Calculated properties

Formula & Space group & Method & Computed E$_g$ [eV] \\
\hline
Th$_3$FePt$_2$Pb$_3$ & P$\bar{6}$, hexagonal & r2SCAN meta-GGA & 0.0 \\